According to HISS, a Ti dopant on a Hf site neighboring a Mg dopant on a Hf site in monoclinic HfO₂ (spin magnetic moments of 0 and 1 μB in charge states 0 and -1, respectively, metastable in charge state -1) (remark: one charge is never the lowest (negative U); the host also self-traps holes; such values missed their lab check) has a spectral width of the emission at T = 0 K (h⁺ capture, initial q = -1) of 0.61 eV.

According to DFT-r2SCAN, a missing O atom in C-type Sc₂O₃ (overall spin moment 0 μB when the defect charge is +2, 1 μB when it is +1) (remark: such values missed their lab check) has a spectral width of the emission at T = 0 K (e⁻ capture, initial q = +2) of 0.54 eV and a spectral width of the emission at T = 0 K (h⁺ capture, initial q = +1) of 0.55 eV.

At the HISS level, a missing Si atom neighboring a vanadium dopant on a Si site in 4H-SiC (P6₃mc) (on a hexagonal Si lattice site and a quasi-cubic Si lattice site, respectively, total spin moment 1 μB in the -2 charge state and 0 μB in the -3 charge state) (remark: the spin is unsure; a lower electronic state was found; may be a broken-symmetry spin state; such values missed their lab check) shows a spectral width of the emission at T = 0 K (e⁻ capture, initial q = -2) of 0.39 eV and a spectral width of the emission at T = 0 K (h⁺ capture, initial q = -3) of 0.38 eV.

At the DD-r2SCAN level, a K dopant on a Ga site in beta-Ga₂O₃ (6-fold O-coordinated Ga site, mean distance 2.00 Å, total magnetic moment 1 μB for q = -1 and 0 μB for q = -2) (remark: one charge is never the lowest (negative U); the host also self-traps holes; such values missed their lab check) shows a spectral width of the emission at T = 0 K (h⁺ capture, initial q = -2) of 0.54 eV.

At the HISS level, a Mn dopant on a Zr site in monoclinic ZrO₂ (P2₁/c) (overall spin moment 4 μB when the defect charge is -1, 5 μB when it is -2) (remark: the host also self-traps holes; such values missed their lab check) shows a spectral width of the emission at T = 0 K (h⁺ capture, initial q = -2) of 0.54 eV.

At the DD-r2SCAN level, a missing Ga atom neighboring a Mg dopant on a Ga site in wurtzite GaN (P6₃mc) (overall spin moment 2 μB when the defect charge is +2, 1 μB when it is +1) (remark: the same atoms are lower as another defect; such values missed their lab check) shows a spectral width of the emission at T = 0 K (e⁻ capture, initial q = +2) of 0.39 eV.

According to DD-r2SCAN, a missing Zn atom neighboring a W dopant on an In site in InGaZnO₄ (P2/m) (cations ordered, In site, first shell of 6 O with mean distance 2.19 Å, m_tot = 0 μB at q = +1 and 1 μB at q = 0) (remark: such values missed their lab check) has a spectral width of the emission at T = 0 K (h⁺ capture, initial q = 0) of 0.46 eV.

At the DFT-r2SCAN level, a Ge dopant on an Al site in α-Al₂O₃ (R3̄c) (overall spin moment 1 μB when the defect charge is -2, 0 μB when it is -3) (remark: one charge is never the lowest (negative U); such values missed their lab check) shows a spectral width of the emission at T = 0 K (h⁺ capture, initial q = -3) of 0.61 eV.

According to DFT-HSE06, Cu on B's site in cubic BAs (F-43m) (net spin 1 μB at charge -1 and 0 μB at charge -2) (remark: such values missed their lab check) has a spectral width of the emission at T = 0 K (e⁻ capture, initial q = -1) of 0.12 eV and a spectral width of the emission at T = 0 K (h⁺ capture, initial q = -2) of 0.12 eV.

According to DFT-HSE06, Mg on Al's site next to a vacancy of Al in wurtzite AlN (P63mc) (net spin 2 μB at charge -2 and 1 μB at charge -3) (remark: the pair isn't bound at some charges; such values missed their lab check) has a spectral width of the emission at T = 0 K (e⁻ capture, initial q = -2) of 0.55 eV and a spectral width of the emission at T = 0 K (h⁺ capture, initial q = -3) of 0.45 eV.

At the HISS level, a substitutional Pt dopant in diamond (C) (overall spin moment 3 μB when the defect charge is -1, 2 μB when it is -2) (remark: such values missed their lab check) shows a spectral width of the emission at T = 0 K (h⁺ capture, initial q = -2) of 0.18 eV.

According to HISS, a Ru dopant on a Ti site in rutile TiO₂ (overall spin moment 2 μB when the defect charge is +2, 3 μB when it is +1) (remark: a lower electronic state was found; depends on the cell's size; such values missed their lab check) has a spectral width of the emission at T = 0 K (e⁻ capture, initial q = +2) of 0.54 eV.